First-principles data

With harmonic transition-state theory on optB88-vdW//rev-vdW-DF2, we obtain for the dissociation of adsorbed NH3 into adsorbed NH2 and H on Mo/N-terminated β-Mo2N(001) (remark: the same calculation in rev-vdW-DF2 missed its lab check on barriers; the program warned about an electronic state) a log10 of the forward rate constant in s⁻¹ (200 °C) of 2.4, a log10 of the forward rate constant in s⁻¹ (300 °C) of 4.2 and a log10 of the forward rate constant in s⁻¹ (400 °C) of 5.4. Calculations on Ti(CH3)Cl3* + H* → TiCl3* + CH4* on Si-terminated C54-TiSi2(111) with harmonic transition-state theory on RPBE//rev-vdW-DF2 yield a log10 of the forward rate constant in s⁻¹ (200 °C, per site at unit coverages) of 2.1, a log10 of the forward rate constant in s⁻¹ (300 °C, per site at unit coverages) of 4.0, a log10 of the forward rate constant in s⁻¹ (400 °C, per site at unit coverages) of 5.4 and a log10 of the backward rate constant in s⁻¹ (300 °C, per site at unit coverages) of -6.2. Calculations on the fragmentation of surface-bound Al(CH3CH(CH2)CH3)I into AlI and CH3CH(CH2)CH3 adsorbates on the aluminum-terminated (110) facet of Al3Ti with harmonic transition-state theory on RPBE//rev-vdW-DF2 yield a log10 of the forward rate constant in s⁻¹ (200 °C) of 6.4, a log10 of the forward rate constant in s⁻¹ (300 °C) of 7.4, a log10 of the forward rate constant in s⁻¹ (400 °C) of 8.2 and a log10 of the backward rate constant in s⁻¹ (300 °C, per site at unit coverages) of 10.4. Calculations on the surface reaction CCHCO_ads → CHC_ads + CO_ads over Ir(211) with harmonic transition-state theory on RPBE//rev-vdW-DF2 yield a log10 of the forward rate constant in s⁻¹ (200 °C) of 10.0, a log10 of the forward rate constant in s⁻¹ (300 °C) of 10.6, a log10 of the forward rate constant in s⁻¹ (400 °C) of 11.0 and a log10 of the backward rate constant in s⁻¹ (300 °C, per site at unit coverages) of -3.1. Calculations on the reaction Mo((CH3)3CN)2(N(CH3)2)2* → Mo((CH3)3CN)2(N(CH3)2)* + N(CH3)2* on Mo(321) with harmonic transition-state theory on RPBE//rev-vdW-DF2 yield a log10 of the forward rate constant in s⁻¹ (200 °C) of 6.0, a log10 of the forward rate constant in s⁻¹ (300 °C) of 6.9, a log10 of the forward rate constant in s⁻¹ (400 °C) of 7.6, a log10 of the backward rate constant in s⁻¹ (300 °C, per site at unit coverages) of -17.4 and a log10 of the reaction probability per collision from the gas (300 °C) of -9.3. Calculations on CHOH* → HCO* + H* on the Si-terminated (10-11) surface of hexagonal MoSi2 with harmonic transition-state theory on r2SCAN+rVV10//rev-vdW-DF2 (remark: the same calculation in rev-vdW-DF2 missed its lab check on barriers) yield a log10 of the forward rate constant in s⁻¹ (200 °C) of 6.4, a log10 of the forward rate constant in s⁻¹ (300 °C) of 7.4, a log10 of the forward rate constant in s⁻¹ (400 °C) of 8.1 and a log10 of the backward rate constant in s⁻¹ (300 °C, per site at unit coverages) of -0.3. Calculations on the reaction Al(acac)(CH3)2* → Al(acac)(CH3)* + CH3* on Rh(111) (acac: acetylacetonate) with harmonic transition-state theory on optB88-vdW//rev-vdW-DF2 (remark: the same calculation in rev-vdW-DF2 missed its lab check on barriers; a bond is so stretched that an adsorbate may be little more than its pieces) yield a log10 of the forward rate constant in s⁻¹ (200 °C) of 12.6, a log10 of the forward rate constant in s⁻¹ (300 °C) of 12.6 and a log10 of the forward rate constant in s⁻¹ (400 °C) of 12.7. Calculations on cyclo[C(C(CH)(CH3))CCHC(CH3)(O)CHCH]_ad → cyclo[C(C(C)(CH3))CCHC(CH3)(O)CHCH]_ad + H_ad on the (10-11) surface of Ru with harmonic transition-state theory on rev-vdW-DF2 (remark: this method missed its lab check on barriers) yield a log10 of the forward rate constant in s⁻¹ (200 °C) of 8.2, a log10 of the forward rate constant in s⁻¹ (300 °C) of 9.1, a log10 of the forward rate constant in s⁻¹ (400 °C) of 9.7 and a log10 of the backward rate constant in s⁻¹ (300 °C, per site at unit coverages) of 6.4.